Relaxed structures from a DFT study of Mo on Si's site at the C core of the 90° Shockley partial in SiC (F-43m)

They can include metastable forms and reference structures, such as a clean host or a free molecule. Learned potentials proposed many of the starting structures, and made any amorphous part.

The defect in the dipole's cell (C288MoSi287, charge +2), relaxed in r2SCAN:
576
Lattice="15.0888 -15.1411 0.0158 16.9147 15.1411 -0.0209 0 0 12.3218" pbc="T T T"
Si 17.463 -12.285 0.012
C 12.061 -10.412 0.01
Si 13.847 -9.774 0.01
C 8.443 -7.884 0.013
C 13.826 -7.881 0.006
Si 15.612 -7.253 0.007
C 15.644 -5.363 0.006
C 20.926 -5.383 0.008
Si 22.697 -4.794 0.027
Si 6.6 -4.693 0.009
Si 17.43 -4.737 0.005
C 22.75 -2.901 0.029
C 27.846 -2.916 0.014
C 6.523 -2.806 0.005
C 12.192 -2.823 0.001
C 17.533 -2.846 0.003
Si 2.874 -2.195 0.011
Si 14.028 -2.197 0.004
C 2.615 -0.309 0.033
C 14.288 -0.313 0.005
Si 0.814 0.322 0.006
Si 6.05 0.361 0.017
C 16.271 2.211 -0.001
C 27.289 2.157 0.015
Si 18.062 2.845 0.001
Si 29.068 2.835 -0.001
Si 12.819 2.9 0.001
C 18.148 4.733 0
C 23.549 4.676 0.023
C 12.864 4.767 0.006
Si 25.359 5.338 0.005
Si 14.624 5.38 0.003
Si 19.935 5.36 0.008
C 9.339 7.243 -0.001
C 14.633 7.257 0.007
C 19.964 7.252 -0.001
Si 11.102 7.851 0.022
Si 16.395 7.89 0
Si 21.75 7.89 0.006
C 16.361 9.776 -0.003
C 21.73 9.786 -0.008
Si 12.827 10.352 0.009
Si 18.125 10.411 -0.008
C 18.029 12.299 -0.014
Si 14.475 12.905 -0.014
Si 10.91 0.502 0.139
Si 23.52 2.763 0.103
C 11.08 9.718 0.051
Si 24.519 -2.339 0.185
C 25.067 -0.507 0.636
Si 8.811 0.506 1.167
C 26.596 -0.494 1.327
C 9.408 -2.732 1.448
C 14.742 -10.405 1.549
C 20.032 -10.368 1.531
Si 16.512 -9.771 1.548
C 11.131 -7.885 1.545
C 16.493 -7.884 1.546
C 21.776 -7.882 1.539
Si 18.263 -7.253 1.545
Si 12.934 -7.25 1.548
C 12.966 -5.351 1.547
C 18.291 -5.37 1.545
C 7.549 -5.298 1.545
Si 20.064 -4.758 1.548
Si 9.367 -4.657 1.507
Si 14.771 -4.729 1.547
C 20.146 -2.87 1.543
C 14.876 -2.836 1.549
Si 16.689 -2.206 1.542
Si 11.335 -2.15 1.527
C 22.169 -0.383 1.494
C 16.93 -0.318 1.528
Si 18.748 0.308 1.503
Si 30.18 0.312 1.517
C 3.262 2.228 1.534
C 13.643 2.221 1.542
C 18.955 2.199 1.528
C 8.447 2.319 1.467
Si 20.778 2.809 1.539
Si 4.985 2.903 1.517
Si 10.197 2.947 1.525
Si 15.416 2.852 1.542
C 15.491 4.738 1.543
C 20.843 4.71 1.539
C 26.246 4.667 1.535
C 10.218 4.797 1.54
Si 6.697 5.4 1.509
Si 11.985 5.382 1.546
Si 17.266 5.372 1.541
C 17.287 7.261 1.54
C 22.666 7.252 1.543
Si 13.744 7.874 1.549
Si 19.065 7.895 1.539
C 19.039 9.787 1.534
Si 15.461 10.396 1.539
Si 20.818 10.433 1.533
C 15.369 12.282 1.528
Si 17.11 12.931 1.525
C 16.888 14.822 1.521
C 13.059 -12.935 1.551
Si 14.824 -12.294 1.553
Si 11.14 -9.797 1.551
Si 23.545 -7.296 1.553
Si 7.545 -7.225 1.556
C 23.541 -5.445 1.563
Si 25.29 -4.843 1.632
C 3.824 -2.814 1.554
Si 21.917 -2.279 1.56
Si 26.969 -2.334 1.563
Si 5.609 -2.144 1.567
C 5.336 -0.258 1.614
C 11.753 -0.299 1.59
Si 3.482 0.343 1.564
Si 13.494 0.329 1.56
Si 26.282 2.735 1.554
Si 22.646 5.337 1.568
C 11.986 7.247 1.559
C 13.711 9.752 1.553
C 25.264 -2.995 1.726
C 24.386 2.104 1.659
Si 23.913 0.225 1.883
C 9.089 -0.277 2.893
Si 8.6 -2.102 3.021
C 29.276 -0.334 3.016
Si 21.33 0.265 3.021
Si 27.407 0.265 2.974
Si 7.578 2.947 3.015
C 7.58 4.802 3.043
C 15.719 -12.926 3.09
Si 17.47 -12.286 3.093
C 12.054 -10.42 3.087
C 17.398 -10.402 3.087
Si 13.842 -9.779 3.087
Si 19.153 -9.762 3.081
C 8.442 -7.882 3.092
C 13.825 -7.886 3.086
C 19.133 -7.888 3.084
Si 15.611 -7.255 3.085
Si 20.895 -7.277 3.082
Si 10.24 -7.224 3.082
C 15.645 -5.365 3.085
C 20.903 -5.416 3.087
C 10.256 -5.301 3.07
Si 22.667 -4.849 3.095
Si 12.081 -4.701 3.087
Si 17.429 -4.737 3.084
Si 6.651 -4.633 3.091
C 22.674 -3.018 3.094
C 27.847 -2.9 3.111
C 12.162 -2.804 3.096
C 17.531 -2.848 3.082
C 6.645 -2.67 3.091
Si 2.867 -2.197 3.088
Si 14.02 -2.19 3.091
Si 19.318 -2.228 3.079
C 2.624 -0.308 3.088
C 14.292 -0.306 3.112
C 19.542 -0.336 3.058
Si 0.827 0.323 3.072
Si 10.86 0.348 3.092
Si 16.096 0.324 3.087
C 11.012 2.238 3.06
C 16.281 2.213 3.078
C 21.655 2.157 3.093
C 27.245 2.166 3.067
C 5.822 2.351 3.069
Si 18.076 2.844 3.073
Si 29.042 2.824 3.061
Si 12.784 2.856 3.077
C 12.843 4.737 3.084
C 18.155 4.736 3.077
C 23.545 4.685 3.122
Si 25.355 5.338 3.081
Si 9.341 5.399 3.075
Si 14.612 5.365 3.083
Si 19.946 5.364 3.079
C 14.626 7.247 3.087
C 9.337 7.254 3.085
C 19.974 7.266 3.077
Si 11.105 7.848 3.106
Si 16.391 7.885 3.081
Si 21.766 7.913 3.079
C 11.089 9.704 3.137
C 16.358 9.772 3.078
C 21.761 9.83 3.072
Si 12.826 10.358 3.1
Si 18.121 10.409 3.073
C 18.024 12.296 3.065
Si 14.467 12.917 3.061
Si 6.014 0.501 3.216
Si 23.52 2.767 3.178
Si 24.353 -2.349 3.275
C 23.836 -0.509 3.745
Si 8.106 0.511 4.252
C 22.299 -0.502 4.41
C 13.044 -12.937 4.621
Si 14.819 -12.298 4.627
C 14.739 -10.408 4.627
C 20.031 -10.364 4.631
Si 11.159 -9.772 4.625
Si 16.51 -9.773 4.627
C 11.142 -7.87 4.621
C 16.49 -7.887 4.626
C 21.778 -7.88 4.622
Si 18.26 -7.257 4.623
Si 23.546 -7.285 4.64
Si 7.544 -7.223 4.631
Si 12.94 -7.244 4.624
C 12.972 -5.35 4.622
C 18.286 -5.376 4.625
C 23.543 -5.425 4.648
C 7.548 -5.3 4.63
Si 20.057 -4.772 4.624
Si 9.365 -4.658 4.621
Si 14.775 -4.728 4.624
C 20.131 -2.894 4.623
C 3.806 -2.831 4.622
C 14.883 -2.84 4.625
C 9.401 -2.734 4.619
Si 21.897 -2.334 4.613
Si 26.961 -2.27 4.64
Si 16.692 -2.206 4.622
Si 5.575 -2.144 4.628
C 26.727 -0.372 4.562
C 16.935 -0.318 4.622
Si 3.42 0.335 4.647
Si 13.429 0.341 4.647
Si 18.732 0.312 4.602
Si 30.159 0.31 4.573
C 3.256 2.228 4.622
C 13.631 2.223 4.621
C 18.944 2.205 4.616
C 8.437 2.32 4.551
Si 15.413 2.849 4.616
Si 20.76 2.824 4.609
Si 26.35 2.82 4.63
Si 4.981 2.909 4.621
Si 10.192 2.902 4.599
C 15.489 4.736 4.621
C 20.836 4.722 4.623
C 26.283 4.718 4.617
C 10.214 4.769 4.61
Si 6.699 5.399 4.595
Si 11.98 5.371 4.627
Si 17.265 5.369 4.616
Si 22.636 5.358 4.63
C 11.985 7.239 4.641
C 17.286 7.257 4.619
C 22.662 7.265 4.624
Si 13.744 7.868 4.629
Si 19.063 7.891 4.616
C 13.714 9.745 4.632
C 19.035 9.781 4.612
Si 15.461 10.397 4.618
Si 20.812 10.426 4.61
C 15.368 12.288 4.606
Si 17.111 12.932 4.603
C 16.889 14.825 4.586
Si 25.298 -4.824 4.691
Si 11.293 -2.152 4.651
C 5.163 -0.284 4.682
C 11.572 -0.268 4.695
C 24.561 2.149 4.739
C 25.273 -2.961 4.753
Si 24.986 0.267 4.959
C 7.825 -0.285 5.962
Si 21.499 0.249 6.042
C 10.272 -5.325 6.149
Si 8.318 -2.136 6.093
C 19.629 -0.339 6.104
C 29.361 -0.336 6.131
Si 27.576 0.266 6.088
C 21.689 2.156 6.133
C 5.874 2.256 6.145
Si 18.061 2.846 6.146
Si 7.588 2.934 6.103
C 7.579 4.79 6.129
Si 9.343 5.387 6.149
C 18.03 12.299 6.147
Si 14.473 12.908 6.147
C 15.713 -12.926 6.17
Si 17.464 -12.285 6.172
C 12.063 -10.409 6.167
C 17.397 -10.398 6.168
Si 13.85 -9.772 6.168
Si 19.151 -9.744 6.163
C 8.444 -7.876 6.173
C 13.827 -7.88 6.166
C 19.137 -7.87 6.164
Si 15.613 -7.253 6.166
Si 20.906 -7.259 6.163
Si 10.247 -7.231 6.16
C 15.644 -5.362 6.167
C 20.925 -5.382 6.169
Si 22.696 -4.794 6.186
Si 6.599 -4.69 6.169
Si 12.091 -4.711 6.161
Si 17.43 -4.737 6.165
C 22.745 -2.898 6.19
C 27.843 -2.91 6.175
C 6.523 -2.804 6.166
C 12.192 -2.822 6.161
C 17.534 -2.845 6.163
Si 2.874 -2.194 6.172
Si 14.028 -2.196 6.163
Si 19.327 -2.228 6.153
C 2.616 -0.309 6.194
C 14.288 -0.313 6.164
Si 0.815 0.322 6.166
Si 16.081 0.322 6.15
Si 6.051 0.361 6.178
C 16.27 2.212 6.157
C 27.282 2.168 6.158
C 11.069 2.347 6.154
Si 23.515 2.797 6.165
Si 29.07 2.84 6.15
Si 12.819 2.9 6.161
C 18.147 4.735 6.159
C 23.55 4.698 6.176
C 12.864 4.767 6.167
Si 14.624 5.38 6.164
Si 19.935 5.363 6.154
Si 25.362 5.35 6.151
C 9.339 7.244 6.16
C 14.634 7.257 6.168
C 19.963 7.255 6.159
Si 11.102 7.852 6.183
Si 16.396 7.89 6.16
Si 21.747 7.9 6.156
C 11.08 9.72 6.213
C 16.361 9.776 6.158
C 21.729 9.793 6.154
Si 12.827 10.356 6.17
Si 18.125 10.411 6.153
Si 24.508 -2.321 6.34
Si 10.91 0.502 6.299
C 25.058 -0.447 6.81
Si 8.811 0.506 7.328
C 26.586 -0.477 7.489
C 9.408 -2.732 7.609
C 8.447 2.319 7.628
C 13.061 -12.933 7.706
Si 14.828 -12.293 7.711
C 14.743 -10.404 7.709
C 20.032 -10.367 7.692
Si 11.162 -9.783 7.708
Si 16.513 -9.771 7.708
C 11.137 -7.878 7.705
C 16.492 -7.885 7.707
C 21.776 -7.882 7.7
Si 18.263 -7.254 7.706
Si 23.545 -7.296 7.713
Si 7.547 -7.22 7.712
Si 12.94 -7.246 7.707
C 18.289 -5.372 7.706
C 23.541 -5.442 7.723
C 7.549 -5.297 7.706
C 12.967 -5.349 7.708
Si 20.061 -4.765 7.708
Si 9.368 -4.656 7.667
Si 14.772 -4.728 7.707
C 20.137 -2.877 7.704
C 3.824 -2.814 7.716
C 14.874 -2.836 7.709
Si 21.905 -2.3 7.719
Si 26.966 -2.325 7.721
Si 16.687 -2.208 7.7
Si 5.609 -2.143 7.729
Si 11.336 -2.149 7.688
C 22.144 -0.397 7.66
C 16.925 -0.319 7.686
Si 3.483 0.343 7.725
Si 13.494 0.329 7.72
Si 18.738 0.303 7.653
Si 30.182 0.312 7.674
C 3.262 2.228 7.694
C 13.643 2.221 7.702
C 18.942 2.196 7.683
Si 20.753 2.811 7.654
Si 26.368 2.78 7.7
Si 4.985 2.903 7.678
Si 10.197 2.947 7.686
Si 15.416 2.852 7.701
C 15.492 4.738 7.703
C 20.84 4.709 7.697
C 26.263 4.686 7.69
C 10.218 4.797 7.7
Si 6.698 5.4 7.67
Si 11.986 5.382 7.707
Si 17.266 5.372 7.699
Si 22.629 5.36 7.685
C 11.987 7.247 7.719
C 17.288 7.26 7.701
C 22.663 7.262 7.701
Si 13.745 7.874 7.709
Si 19.064 7.895 7.698
C 13.712 9.752 7.712
C 19.039 9.787 7.696
Si 15.462 10.396 7.699
Si 20.818 10.434 7.694
C 15.37 12.283 7.687
Si 17.111 12.931 7.686
C 16.888 14.822 7.681
Si 25.289 -4.839 7.788
C 5.336 -0.258 7.775
C 11.753 -0.299 7.75
C 24.427 2.178 7.797
C 25.259 -2.982 7.879
Si 23.863 0.159 8.083
C 9.089 -0.277 9.054
Si 27.418 0.26 9.129
C 12.06 -10.418 9.248
C 17.398 -10.402 9.248
Si 13.849 -9.776 9.248
Si 19.153 -9.762 9.243
C 13.827 -7.885 9.247
C 19.132 -7.889 9.245
Si 15.612 -7.256 9.247
Si 20.895 -7.279 9.243
Si 10.249 -7.219 9.243
C 15.643 -5.367 9.246
C 20.901 -5.418 9.248
C 10.257 -5.3 9.231
Si 12.083 -4.7 9.248
Si 17.426 -4.742 9.246
C 17.523 -2.854 9.243
Si 2.867 -2.197 9.25
Si 19.304 -2.245 9.242
Si 8.6 -2.103 9.182
C 19.509 -0.354 9.219
C 2.624 -0.308 9.249
C 29.281 -0.334 9.175
Si 21.276 0.206 9.186
Si 0.827 0.323 9.233
Si 16.092 0.322 9.247
C 21.573 2.117 9.242
C 11.012 2.238 9.221
C 16.279 2.211 9.239
C 27.265 2.166 9.223
C 5.822 2.351 9.23
Si 18.069 2.843 9.231
Si 29.066 2.827 9.222
Si 7.578 2.947 9.177
Si 12.784 2.856 9.238
C 12.844 4.737 9.245
C 18.154 4.734 9.237
C 7.579 4.802 9.204
Si 9.341 5.399 9.236
Si 14.613 5.365 9.243
Si 19.941 5.364 9.238
Si 25.401 5.354 9.239
C 14.626 7.246 9.247
C 9.337 7.254 9.245
C 19.974 7.263 9.238
Si 16.391 7.884 9.241
Si 21.763 7.911 9.239
C 16.358 9.771 9.238
C 21.761 9.827 9.234
Si 18.122 10.408 9.234
C 18.025 12.296 9.226
Si 14.469 12.916 9.22
C 15.719 -12.926 9.251
Si 17.471 -12.286 9.254
C 8.447 -7.878 9.253
Si 22.666 -4.855 9.258
Si 6.651 -4.634 9.253
C 22.67 -3.02 9.257
C 27.847 -2.899 9.266
C 12.162 -2.804 9.257
C 6.645 -2.672 9.252
Si 14.019 -2.19 9.252
C 14.291 -0.307 9.273
Si 10.861 0.348 9.253
C 23.555 4.708 9.251
Si 11.105 7.847 9.265
C 11.088 9.705 9.293
Si 12.827 10.357 9.257
Si 24.353 -2.37 9.434
Si 6.014 0.501 9.377
Mo 23.514 2.697 9.392
C 23.806 -0.493 9.947
Si 8.105 0.51 10.413
C 22.285 -0.503 10.575
C 26.744 -0.385 10.716
Si 30.163 0.309 10.735
C 8.437 2.32 10.711
C 16.891 14.824 10.746
C 13.048 -12.937 10.787
Si 14.822 -12.298 10.79
C 14.739 -10.408 10.79
C 20.03 -10.364 10.792
Si 11.17 -9.771 10.79
Si 16.511 -9.774 10.789
C 11.143 -7.871 10.782
C 16.49 -7.887 10.788
C 21.778 -7.881 10.784
Si 18.26 -7.258 10.785
Si 23.546 -7.287 10.801
Si 7.548 -7.227 10.797
Si 12.942 -7.244 10.786
C 12.971 -5.351 10.783
C 18.284 -5.377 10.787
C 23.543 -5.428 10.809
C 7.548 -5.304 10.791
Si 20.056 -4.775 10.787
Si 25.299 -4.832 10.849
Si 9.365 -4.66 10.784
Si 14.774 -4.729 10.786
C 20.127 -2.896 10.785
C 3.806 -2.833 10.784
C 14.88 -2.841 10.786
C 9.4 -2.736 10.78
Si 21.894 -2.343 10.782
Si 26.968 -2.282 10.799
Si 11.293 -2.152 10.813
Si 16.688 -2.209 10.785
Si 5.574 -2.145 10.789
C 5.163 -0.285 10.843
C 16.927 -0.321 10.785
Si 3.42 0.335 10.808
Si 13.429 0.341 10.81
Si 18.718 0.305 10.772
C 3.255 2.228 10.784
C 13.632 2.222 10.782
C 18.931 2.199 10.779
Si 15.414 2.848 10.779
Si 20.73 2.823 10.809
Si 26.411 2.815 10.801
Si 4.98 2.908 10.782
Si 10.192 2.902 10.76
C 15.489 4.736 10.782
C 20.831 4.714 10.783
C 26.288 4.71 10.779
C 10.214 4.768 10.771
Si 22.624 5.345 10.829
Si 6.699 5.398 10.756
Si 11.98 5.371 10.788
Si 17.265 5.368 10.78
C 11.984 7.239 10.801
C 17.286 7.256 10.78
C 22.665 7.251 10.781
Si 13.744 7.868 10.789
Si 19.063 7.889 10.779
C 13.714 9.744 10.791
C 19.035 9.78 10.773
Si 15.461 10.396 10.778
Si 20.812 10.423 10.773
C 15.369 12.287 10.765
Si 17.112 12.932 10.764
C 25.277 -2.968 10.908
C 11.572 -0.269 10.856
C 24.629 2.1 10.961
Si 25.024 0.204 11.165
C 7.825 -0.286 12.123
Si 21.49 0.248 12.222
C 15.712 -12.927 12.333
C 17.397 -10.398 12.33
Si 19.151 -9.744 12.325
C 19.137 -7.87 12.326
Si 20.906 -7.259 12.325
Si 10.245 -7.235 12.325
C 10.271 -5.328 12.311
Si 12.09 -4.713 12.324
Si 19.327 -2.228 12.319
Si 8.318 -2.137 12.254
C 19.624 -0.34 12.267
C 29.368 -0.34 12.291
Si 16.081 0.322 12.317
Si 27.586 0.257 12.256
C 21.683 2.153 12.295
C 5.874 2.255 12.306
C 11.069 2.347 12.315
Si 7.587 2.933 12.264
C 7.578 4.79 12.29
Si 9.343 5.386 12.31
